InAl3As4 [P-43m], Ir on In's site, an ordered alloy by DD-RSH-CAM => nearest-neighbor Ir-As distance (charge state -1) 2.45 Å, displacement of Ir from the lattice site in charge state -1 0.00 Å, nearest-neighbor Ir-As distance (charge state -2) 2.41 Å, displacement of Ir from the lattice site in charge state -2 0.21 Å